1. water attack on cluster-modeled GaN (GaF2(H2O)-NHGa(OH)2(H2O)) with Ga-N bond rupture in aqueous solution, neat H₂O, hydrolytic route, 3 added explicit H₂O: PBE0-D3(BJ)/SMD//B3LYP-D4 (remark: this method missed its lab check; includes the metal's uptake of water; the metal may hold too few waters; forms with a further bridge, which can be much lower, were left out) Gibbs free energy of association of the separated reactants into the reactant complex at 25 °C -9.5 kJ/mol, free energy barrier to Ga–N bond breaking measured from the isolated reactants at 25 °C 45.2 kJ/mol, Gibbs free energy of the product complex relative to the separated reactants at 25 °C -27.2 kJ/mol
2. near-interface O vacancy at SiO2 on fully relaxed Si0.5Ge0.5(001), 0.0 Å from interface 1 in a-SiO2, coordinated by 2 Si: TASK (remark: one site in one model; the same calculation in HSE06 missed its lab check) disproportionation energy U_eff for 2 D^q → D^(q+1) + D^(q−1), q = -1 -2.31 eV
3. dried amorphous SiO2, with strained, exposed Si and 1.4 free OH per nm², C atom (bonded to N and 3 C; one of 2 alike) of intact adsorbed SiH2(NHtBu)2, coverage 0.69 per nm²: PBEsol ΔSCF on r²SCAN+rVV10 geometries (remark: its lab check passed, but had no case like this; one small patch, and a learned potential made the glass; the surface is metastable, as it has a lower form) E_B(C 1s) (adsorbate-free surface E_vac = 0, calibrated to one experimental line) 292.47 eV
4. Ga-Zn-O in the amorphous phase (Ga:Zn at. ratio 1:2), Zn atom (bonded to 5 O; 3.20 Å from the defect) at interstitial H (charge -1; as a hydroxyl; nearest metals Zn at 2.4 Å, Zn at 2.5 Å, Ga at 2.6 Å, Zn at 2.7 Å and Ga at 3.2 Å): r2SCAN (remark: such values missed their lab check; a learned potential made the glass; the structure isn't a minimum in HSE06; metals trap two of the electrons, and in HSE06 such forms are almost never as stable as charge +1; includes a lasting rearrangement of the glass) ⁶⁷Zn quadrupole coupling constant (C_Q) 10.6 MHz, electric field gradient asymmetry parameter 0.48
5. Ga1 P1 [F-43m, No. 216], As_Ga at the P core of the 90° Shockley partial dislocation, Burgers vector 1/6⟨112⟩, line along ⟨110⟩, glide plane (111), core structure: glide set, with the double-period reconstruction, one defect per 15.4 Å of line: r2SCAN (remark: this method missed its lab check in Si; includes the potential of a charged line, which depends on the cell) binding energy to the dislocation (positive = attractive) for a mid-gap Fermi level, charge state -2 at the core and +1 in the bulk 1.81 eV, dislocation binding energy of the defect with charge -1, positive if attractive 2.47 eV
6. wurtzite ZnO [P63mc], Sb on Zn's site, net spin 0 μB at charge +3 and 1 μB at charge +2, in a metastable form at charge +2: HISS (remark: one charge is never the lowest (negative U); from an extrapolated curve; such values missed their lab check) Franck–Condon relaxation energy in charge state +2 after a vertical transition from charge state +3 0.88 eV, S_HR in charge state +2, from the geometry of charge state +3 18
7. [Ca(C4H4O6)(OH)(H2O)4]− in water, distorted octahedral, singlet, ligand bound by 1 carboxyl O, protonated at alcohol O ×2; ligand, in any protonation state: L-tartrate: B3LYP-D4/C-PCM with no outer waters Ca–O_carboxyl bond distance 2.361 Å, r(Ca-OH) 2.169 Å, d_min(Ca–OH2) 2.411 Å, longest Ca–OH2 bond length 2.452 Å
8. N-terminated ε-TaN(10-11) surface with one N atom 4.8 Å below it replaced by Sb: BEEF-vdW on rescaled rev-vdW-DF2 geometries (remark: the same calculation in rev-vdW-DF2 missed its lab check on pure metals) substitution energy of Sb for N, Sb from gaseous SbH3 minus 3/2 H2, N returned to gaseous NH3 minus 3/2 H2 8.26 eV
9. corundum (Al2O3), Ti_i: DD-RSH-CAM nearest-neighbor Ti-O distance (charge state -2) 2.12 Å, nearest-neighbor Ti-O distance (charge state -4) 2.14 Å
10. ordered Hf0.5Zr0.5O2 [Pc, No. 7], La_Zr–Y_Zr complex, alloy with ordered site occupancies, energetically preferred defect structure taken separately for each charge: DD-r²SCAN (remark: the pair may not be bound; not checked against measurements) trace of the relaxation volume tensor for q = -2, E_F at the VBM 21.4 Å^3, relaxation volume (charge state -2, electron reservoir at the CBM) 17.1 Å^3, change in formation energy per unit tensile biaxial strain in the (001) plane for charge state -2 with the Fermi level at the valence band maximum -376 meV/%, formation energy strain slope, uniaxial tension ∥ [100], q = -2, E_F − E_VBM = 0 -51 meV/%
11. gas-phase abstraction NbH3Cp2 + NH2 → NbH2Cp2 + NH3: ωB97M-V//ωB97X-D3(BJ) (remark: this method missed its lab check on transition metals' reaction enthalpies) molar reaction enthalpy Δ_rH at T = 298 K -198.3 kJ/mol, Gibbs free energy change for the reaction at 100 °C and 1 bar -200.7 kJ/mol, Gibbs free energy change for the reaction at 200 °C and 1 bar -201.0 kJ/mol, Gibbs free energy change for the reaction at 300 °C and 1 bar -201.3 kJ/mol, Gibbs free energy change for the reaction at 400 °C and 1 bar -201.5 kJ/mol
12. In-Zn-O in the amorphous phase (In:Zn at. ratio 1:3), Zn atom (bonded to 4 O; 3.99 Å from the defect) at an O vacancy holding one H (charge -1; as H on metal; the missing O was bonded to 3 In and 1 Zn; nearest metals In at 1.6 Å, In at 2.0 Å, Zn at 2.3 Å, In at 2.7 Å and In at 3.6 Å): HSE06 on r²SCAN geometries (remark: such values missed their lab check; a learned potential made the glass; it may ionize in a larger cell; metals trap two of the electrons, and in HSE06 such forms are almost never as stable as charge +1) ⁶⁷Zn quadrupole coupling constant (C_Q) 20.6 MHz
13. periclase (MgO), B_Mg–V_O complex, charge +2, Cs symmetry, local vibrational mode: the 2nd highest of 4: HSE06 at r²SCAN's lattice (remark: its lab check passed, but had no case like this) mode frequency (harmonic) 1172 1/cm
14. NO on CH2CHCH2-precovered Rh(111) (3.0 CH2CHCH2/nm²), 1.01 nm² of surface per periodic cell: RPBE//rev-vdW-DF2 (remark: the same calculation in rev-vdW-DF2 missed its lab check on clean surfaces) adsorption energy E_ads (negative = bound) -1.84 eV, change in adsorption energy relative to the clean surface (positive = weaker binding) 0.17 eV
15. the gas-phase insertion GaF3 + GeH2 → Ga(GeH2F)F2: CCSD(T)//ωB97X-D3(BJ) molar reaction enthalpy Δ_rH at T = 298 K -185.7 kJ/mol
16. SiBrI3 adsorbed on Si-terminated Mo5Si3(110): rev-vdW-DF2 ΔE_ZPE,ads 0 eV, net QTAIM charge on the adsorbate -0.57 e, work function shift on adsorption at 1 adsorbate per 1.01 nm² -0.12 eV, highest harmonic wavenumber of the adsorbate 349 1/cm
17. homogeneous gas reaction in which Ni(CO)3 oxidatively adds PH3 to afford NiH(PH2)(CO)3: ωB97M-V//ωB97X-D3(BJ) (remark: this method missed its lab check on transition metals' reaction enthalpies; a species has a lower, rearranged form) molar reaction enthalpy Δ_rH at T = 298 K 46.3 kJ/mol, Gibbs free energy change for the reaction at 100 °C and 1 bar 99.5 kJ/mol, Gibbs free energy change for the reaction at 200 °C and 1 bar 113.9 kJ/mol, Gibbs free energy change for the reaction at 300 °C and 1 bar 128.2 kJ/mol, Gibbs free energy change for the reaction at 400 °C and 1 bar 142.2 kJ/mol
18. N at the Σ5 (210)[001] symmetric tilt grain boundary in bcc W, 1.11 at/nm² of solute: RPBE (remark: the same calculation in r2SCAN missed its lab check) min. E_seg, E(most stable segregation site) − E(most stable site in bulk W) -2.76 eV
19. non-crystalline In–Ga–Zn oxide with [In]:[Ga]:[Zn] = 5:1:3, O atom (bonded to 3 In at 2.04 to 2.10 Å), defect-free, melt-quenched sample 5: r²SCAN with semicore states (remark: such values missed their lab check; a learned potential made the glass) C_Q(¹⁷O) 3.98 MHz
20. 4H-SiC [P63mc, No. 186], As_Si–Be_Si complex, 4H polytype, charge 0, spin 1/2, on the hexagonal site of Si and the quasi-cubic site of Si, about C1 symmetry, nucleus: Si with 4 C at 1.86 to 1.90 Å, 1.86 Å from the atom with the most spin, the 3rd highest in isotropic coupling's size of 3 such: HSE06 (remark: the isotropic part lacks core polarization) A_iso(²⁹Si) 25.2 MHz, anisotropic ²⁹Si hyperfine constant b (A∥ = a + 2b) 0.56 MHz
21. Sr-site co-substituted SrZrO3 perovskite (1 La + 1 Na, 8-f.u. cell), most stable configuration found, stress-free, Pm symmetry, pseudocubic setting (a ≤ b ≤ c): r²SCAN+rVV10 (remark: this method missed its lab check; the cell is polar, so this may be a frozen ferroelectric's response; its force constants are noisier than usual) a-axis soft-mode frequency 219 1/cm, soft-mode frequency (E ∥ b) 140 1/cm, frequency of the c-polarised soft phonon 210 1/cm, fraction of the a-axis ionic permittivity due to the soft mode 0.30, fractional soft-mode contribution to ε_ion along b 0.11, Δε_soft/ε_ion along c 0.22
22. bixbyite In2O3 [Ia-3], Ga on In's site next to a vacancy of In, on the In site with 6 O neighbours at a mean 2.18 Å and the In site with 6 O neighbours at a mean 2.19 Å, net spin 1 μB at charge -2 and 0 μB at charge -3, in a metastable form at charge -2: HSE06 (remark: one charge is never the lowest (negative U); such values missed their lab check) Franck–Condon relaxation energy in charge state -2 after a vertical transition from charge state -3 0.88 eV, S_HR in charge state -2, from the geometry of charge state -3 27, effective phonon frequency ħΩ for charge state -2 in the -2/-3 configuration coordinate diagram 28 meV, Franck–Condon relaxation energy in charge state -3 after a vertical transition from charge state -2 1.17 eV, S_HR in charge state -3, from the geometry of charge state -2 33, effective phonon frequency ħΩ for charge state -3 in the -2/-3 configuration coordinate diagram 32 meV
23. gas-phase reaction MoO(NH2)Cl3 + NH3 → MoO(NH2)2Cl2 + HCl: PBE0-D3(BJ)//ωB97X-D3(BJ) (remark: the same calculation in ωB97M-V missed its lab check on transition metals' reaction enthalpies) molar reaction enthalpy Δ_rH at T = 298 K 20.0 kJ/mol
24. non-crystalline In–Ga–Zn oxide with [In]:[Ga]:[Zn] = 2:1:3, O vacancy (charge +1; the missing O was bonded to 2 In and 2 Zn; nearest metals In at 1.8 Å, Zn at 1.8 Å, Zn at 2.4 Å, In at 2.4 Å and Zn at 3.7 Å): HSE06 (remark: not checked against measurements; a learned potential made the glass; it may ionize in a larger cell) energy above the average of the two neighbouring charge states (positive values indicate a form that is never stable) 0.82 eV